GeI2 in P63mc, sheet, 4 layers | MS0 | mean electron mass: 0.24 m_e
LaAuN in P4/nmm, neutral N vacancy, 24-atom cell | r²SCAN | density of states within about 0.4 eV of the Fermi level: 0.270 states/eV per atom